Simulation summary

formula  symmetry  case  theory  remark  result
Ca2AgInTe4  I-42m  -  r2SCAN+D4  -  calculated direct band gap 1.677 eV
Ti-Zn-Al compound Ti3ZnAl2  Cmmm  -  LDA  -  heat of formation -0.37 eV/atom
Co-Pt compound Co2Pt  P-3m1  -  r2SCAN+rVV10  -  volume per atom 12.4 Å³/atom
CN4Si2  Aea2  +0.5% biaxial strain in the (001) plane  EV93  -  direction-averaged optical dielectric constant 3.405; n∞ (orientational average) 1.845
barium nickel oxide (Ba3NiO4)  R-3c  -  HSEsol  -  volume per atom 17.8 Å³/atom
BaCaLi2P2  P-3m1  -  r²SCAN  -  average electron effective mass 0.49 m_0
CaAl2O4  P21/m  -2.4% uniaxial strain along [100]  B1WC  -  calculated direct band gap 6.634 eV
Al7As2P2Sb3  I-4m2  -  PET-MAD-S 1.6 (machine-learned potential)  -  isotropic shear modulus μ (Hill approximation) 35.36 GPa; Hill-averaged Young's modulus 89.22 GPa; C11 114.1 GPa; C12 25.41 GPa; C13 46.64 GPa; C33 95.65 GPa
Hg5S4Te  I-4m2  -  PET-OMAD-S (machine-learned potential)  -  bulk modulus K 53 GPa
In2Al3P5  I-4m2  -  HSE06  -  a 3.988 angstrom; cell parameter along the c axis 28.24 angstrom; density 3.442 g/cc; average nearest-neighbor distance 2.428 angstrom; shortest P–X distance (X in the first shell) 2.384 angstrom; longest center-to-vertex distance in the P coordination polyhedron 2.530 angstrom
Ga2TeS5  P1  -  r²SCAN  doubtful: two programs disagree under PBEsol  hole effective mass mh* harmonically averaged over directions 1.495 m_0
lithium cadmium nitride (Li4CdN2)  R-3m  -  DD-r2SCANH  -  calculated direct band gap 2.824 eV